Computed values

compound; space group; functional; result
Pr2CuFeO6; P21/c; r2SCAN+U, with PBEsol+U's ε∞; "frequency of the highest optical mode at the Γ point (LO–TO splitting included) 604 cm-1; static birefringence Δn(0) 0.251"
CuBa2TeO6; I4/mmm; r2SCAN+U, with HSE06's ε∞; "frequency of the highest optical mode at the Γ point (LO–TO splitting included) 713 cm-1; static birefringence Δn(0) 0.473"
Ni2Pr3BaO8; Amm2; r2SCAN+U, with PBEsol+U's ε∞; frequency of the highest optical mode at the Γ point (LO–TO splitting included) 682 cm-1
BaAgS2O8; C2/m; r2SCAN, with HSE06's ε∞; frequency of the highest optical mode at the Γ point (LO–TO splitting included) 1263 cm-1
Zn2MnTa2O8; C2/c; r2SCAN+U, with HSE06's ε∞; frequency of the highest optical mode at the Γ point (LO–TO splitting included) 849 cm-1
Cu11V6O26; P-1; r2SCAN+U, with PBEsol+U's ε∞; "frequency of the highest optical mode at the Γ point (LO–TO splitting included) 995 cm-1; static birefringence Δn(0) 1.09"
CrVO4-type ferric phosphate; -; r2SCAN+U, with HSE06's ε∞; "frequency of the highest optical mode at the Γ point (LO–TO splitting included) 1192 cm-1; static birefringence Δn(0) 0.515"
Ni2CdTeO6; R3; r2SCAN+U, with HSE06's ε∞; frequency of the highest optical mode at the Γ point (LO–TO splitting included) 699 cm-1